r2SCAN predicts that AuF$_2$ (I4/mcm, no. 140) has an n-type DOS effective mass of 3.7 m0, an effective density of states at the conduction band edge at 300 K of 1.8e+20 cm⁻³, an energy distance from the lowest conduction band to the next of 0.00 eV, a m$_h$ of 3.7 m0, a hole DOS effective mass of 6.0 m0 and a valence-band effective DOS at 300 K of 3.7e+20 cm⁻³.
r2SCAN gives Sr2PtNpO6 (C2/m) an n-type DOS effective mass of 4.1 m0, an effective density of states at the conduction band edge at 300 K of 2.1e+20 cm⁻³, a spacing of the two lowest conduction bands in the spin channel of the CBM of 0.31 eV, a m$_h$ of 2.5 m0, a hole DOS effective mass of 5.0 m0 and a valence-band effective DOS at 300 K of 2.8e+20 cm⁻³.
r2SCAN+U+rVV10 gives Tl2CdMnBr6 (R-3) an n-type DOS effective mass of 0.51 m0, an effective density of states at the conduction band edge at 300 K of 9.2e+18 cm⁻³, a spacing of the two lowest conduction bands in the spin channel of the CBM of 0.89 eV, a m$_h$ of 0.86 m0, a hole DOS effective mass of 1.7 m0 and a valence-band effective DOS at 300 K of 5.5e+19 cm⁻³.
r2SCAN+U predicts that Ca$_2$HfVO$_6$ (C2/m, no. 12) has an n-type DOS effective mass of 2.6 m0, an effective density of states at the conduction band edge at 300 K of 1.1e+20 cm⁻³, a spacing of the two lowest conduction bands in the spin channel of the CBM of 0.13 eV, a m$_h$ of 10 m0, a hole DOS effective mass of 19 m0 and a valence-band effective DOS at 300 K of 2.1e+21 cm⁻³.